First-principles data

With rev-vdW-DF2, we obtain for hexagonal MoPtTe₄ in No. 187 a formation energy per atom of -0.13 eV atom⁻¹.
Calculations on PbCu3InS4 in Ama2 with PET-OMat-S (machine-learned potential) yield a formation energy per atom of -0.34 eV atom⁻¹.
Calculations on monoclinic ScGe₂ (scandium digermanide) in No. 12 with WC (remark: doubtful: it includes the strain energy of another functional's geometry) yield a formation energy per atom of -0.44 eV atom⁻¹.
With HSE06, we obtain for tetragonal Zr₂Cu₂GeSiSb₂ in No. 115 a formation energy per atom of -0.52 eV atom⁻¹.
With PET-OMat-S (machine-learned potential), we obtain for tetragonal TiNbAs in No. 129 a formation energy per atom of -0.45 eV atom⁻¹.
Calculations on cubic Rb₂PdH₆ in No. 225 with PET-MAD-S 1.6 (machine-learned potential) yield a formation energy per atom of -0.25 eV atom⁻¹.
With r2SCAN, we obtain for Mg2SnSi2O8 in C2/m a formation energy per atom of -2.64 eV atom⁻¹.
Calculations on trigonal V₃Se₂Te₄ in No. 156 with HSE06+D3(BJ) (remark: doubtful: it includes the strain energy of another functional's geometry) yield a formation energy per atom of -0.51 eV atom⁻¹.
Calculations on Mg7CuO8 in R-3m with LDA (remark: doubtful: it includes the strain energy of another functional's geometry) yield a formation energy per atom of -2.82 eV atom⁻¹.
Calculations on Hf3NbO8 in P-4m2 with r2SCAN yield a formation energy per atom of -3.55 eV atom⁻¹.
With PBEsol, we obtain for tetragonal SrZnTi₂N₄ in No. 99 a formation energy per atom of -1.05 eV atom⁻¹.
With PBEsol, we obtain for orthorhombic Co₅Cu₂ in No. 71 a formation energy per atom of 0.11 eV atom⁻¹.